DFT results

With PBEsol on HSE06 geometries, we obtain for an O vacancy (charge +2; 2.1 Å into the amorphous Al2O3 from the interface; nearest its centre are Al at 2.2 Å, O at 2.4 Å and O at 2.5 Å) in a stack of amorphous Al2O3/amorphous In3GaZn2O8 heterostructure (remark: atoms' shifts narrowly missed their lab check; one small model of the interface; includes a wider rearrangement of the stack; atoms move off their sites) an Al 2p ΔBE due to the defect (initial state, single atom, r = 2.2 Å from the defect centre) of 1.42 eV, an O 1s ΔBE due to the defect (initial state, single atom, r = 2.4 Å from the defect centre) of 0.66 eV, an O 1s ΔBE due to the defect (initial state, single atom, r = 2.5 Å from the defect centre) of 0.45 eV, a defect-induced initial-state O 1s binding-energy shift for one atom 2.6 Å from the defect center (lower-valued of 2 site types at that distance) of 0.40 eV, a defect-induced O 1s BE shift without final-state effects (one atom 2.6 Å from the defect center, higher signed value of the 2 site types there) of 1.21 eV and an Al 2p ΔBE due to the defect (initial state, single atom, r = 2.7 Å from the defect centre) of 0.28 eV.